Calculated properties

ZnCdMg₂SeS₃ [Cm, monoclinic] was studied in vdW-DF3-opt1, where its E_mix (ref. Mg₂CdZnSe₄ and Mg₂CdZnS₄, both Cm) equals 2.718 meV/atom.
Within PBEsol+D3(BJ), Mg2CdZnSe2S2 [Cm] (remark: doubtful: it includes the strain energy of another functional's geometry) is found to have an E_mix (ref. Mg₂CdZnSe₄ and Mg₂CdZnS₄, both Cm) of 2.050 meV/atom.